Simulation summary

r²SCAN gives La3Ag4Si4 (Immm) a permittivity at 633 nm (ε1) of 5.3 and a permittivity at 633 nm (ε2) of 16.

r²SCAN gives Pt2ZrGe (Cmcm) a permittivity at 633 nm (ε1) of 12 and a permittivity at 633 nm (ε2) of 25.

r²SCAN predicts that V4Si2C (Pbam) has a permittivity at 633 nm (ε1) of 6.5 and a permittivity at 633 nm (ε2) of 26.

r²SCAN predicts that Sc4HfAs5 (Immm) has a permittivity at 633 nm (ε1) of 11 and a permittivity at 633 nm (ε2) of 11.

r²SCAN gives Ba3Zn2In3 (C2/m) a permittivity at 633 nm (ε1) of -6.3 and a permittivity at 633 nm (ε2) of 14.

r²SCAN predicts that Zr2O (P-3m1) has a permittivity at 633 nm (ε1) of 2.0 and a permittivity at 633 nm (ε2) of 18.

r²SCAN predicts that Pd3Al2 (P63/mmc) has a permittivity at 633 nm (ε1) of -6.8 and a permittivity at 633 nm (ε2) of 22.

r²SCAN gives LaZnAsN (R3m) a permittivity at 633 nm (ε1) of -1.0 and a permittivity at 633 nm (ε2) of 3.6.